crystal & system & method & remark & ⟨M–N⟩ bond length of 4-coordinated N at the higher-vacuum-level termination [Å] & average Bader charge of N bonded to 4 cations at the surface with the higher vacuum level [e] & average cation–NH bond length for NH coordinated to 3 cations on the higher-vacuum-level face [Å] & avg. Bader charge of 3-fold cation-coordinated NH on the slab face with higher E_vac [e] & average cation–NH2 bond length for NH2 coordinated to 2 cations on the higher-vacuum-level face [Å] & avg. Bader charge of 2-fold cation-coordinated NH2 on the slab face with higher E_vac [e] \\
\hline
freestanding Hf0.5Zr0.5O2 membrane with (211) faces and 5 cation layers, derived from the antipolar orthorhombic Pbca polymorph & 4 NH-for-O substitution(s) per 90 Å² surface cell on each side, layer-by-layer Hf/Zr ordering, indices of the 10.0 × 5.2 × 5.1 Å bulk cell & r2SCAN+rVV10 & not checked against measurements; sensitive to the arrangement of H & 2.14 & -1.66 & 2.29 & -1.25 & 2.29 & -0.63 \\